First-principles data

GaAl3B2P6 [C2], Ge substituting for P (next to 2 Al and 2 B), 1-in-18 replacement by r²SCAN => net spin moment of the cell 1 μB, largest spin moment on one atom 0.148 μB
K2CaSnO4 [P2/m], neutral K vacancy (site 2 of 2), 32-atom cell by PBEsol => net spin moment of the cell 0.952 μB, largest spin moment on one atom 0.113 μB
TiSn3S8 [C2/m], Cr substituting for Sn (site 1 of 2), 1-in-6 replacement by r²SCAN+rVV10 (remark: doubtful: the moment doesn't fit the electron count, so bands are partly filled on this k-mesh) => net spin moment of the cell 2.539 μB, largest spin moment on one atom 2.802 μB
ZrSn2Se6 [P-3m1], Sb substituting for Se (site 3 of 3), 1-in-24 replacement by r²SCAN+D3(BJ) (remark: doubtful: the moment doesn't fit the electron count, so bands are partly filled on this k-mesh) => net spin moment of the cell 0.778 μB, largest spin moment on one atom 0.200 μB
Li2MgSi [F-43m], neutral Li vacancy (next to 4 Li and 4 Mg), 64-atom cell by LDA (remark: doubtful) => net spin moment of the cell 0.915 μB
Mn2Cr3AlSe8 [R-3m], I substituting for Se (next to 3 Cr and 1 Mn), 1-in-16 replacement by r²SCAN => net spin moment of the cell 38.93 μB, largest spin moment on one atom 4.414 μB
MgGeP2O8 [C2/m], neutral Mg-on-Ge antisite, periodic cell with 48 atoms by PBEsol => net spin moment of the cell 2 μB, largest spin moment on one atom 0.237 μB
Al5PSb4 [R3m], Pb substituting for Al (site 1 of 5), 1-in-20 replacement by r²SCAN (remark: doubtful: the moment doesn't fit the electron count, so bands are partly filled on this k-mesh) => net spin moment of the cell 0.556 μB, largest spin moment on one atom 0.081 μB
hexagonal cadmium telluride, Sn substituting for Te, 1-in-18 replacement by PBEsol+SOC (remark: doubtful: the moment doesn't fit the electron count, so bands are partly filled on this k-mesh) => net spin moment of the cell 0.558 μB, largest spin moment on one atom 0.131 μB, largest orbital moment on one atom, in size 0.004 μB
chalcopyrite CuAlSe2 [I-42d], Sn substituting for Se, 1 in 16 by r²SCAN+D3(BJ) (remark: doubtful) => net spin moment of the cell 0.222 μB, largest spin moment on one atom 0.042 μB
Nb2FePtSn2 [Fdd2], Tl substituting for Sn, 1-in-8 replacement by TASK (remark: doubtful) => net spin moment of the cell 1 μB
Ni2InTaO6 [R3], Se substituting for O (site 1 of 2), 1 in 24 by r²SCAN+rVV10 => net spin moment of the cell 0.000 μB, largest spin moment on one atom 1.651 μB
MnPd9Au2 [P4/mmm], Ag substituting for Au, 1-in-4 replacement by PBEsol (remark: doubtful) => net spin moment of the cell 9.857 μB
AlVO4 [P2/c], neutral O vacancy (next to 1 Al and 2 V), 24-atom cell by TASK => net spin moment of the cell 2 μB, largest spin moment on one atom 1.031 μB
Sr2ZrO4 [Pbam], As substituting for O (5-fold site), 1-in-16 replacement by r²SCAN => net spin moment of the cell 1 μB, largest spin moment on one atom 0.509 μB
PdSeO3 (palladium selenite), P substituting for O (3-fold site) in a sheet, 1-in-18 replacement by PBEsol => net spin moment of the cell 1 μB, largest spin moment on one atom 0.149 μB